DFT results

crystal, symmetry, system, functional, remark, result
Pt2GeSi, Pmn21, "(100) surface, 3.7 Å film", DFT (PBEsol), doubtful: it includes the strain energy of another functional's geometry, γ_surf 1.3 J/m2
CuO, P4_2/mmc, "N-on-O substitution, 6.25% N substitution", r2SCAN meta-GGA, -, density of states N(E) averaged over approximately E_F ± 0.4 eV 0.534 states/eV per atom
Fe2PtNi, Pmmm, "(110) surface, d_slab = 4.2 Å", DFT-LDA, -, E_vac − E_F 5.3 eV
CuGaS2, Pmn21, "neutral S vacancy (next to 1 Cu and 3 Ga), 32-atom cell", DFT-LDA, -, density of states N(E) averaged over approximately E_F ± 0.4 eV 0.222 states/eV per atom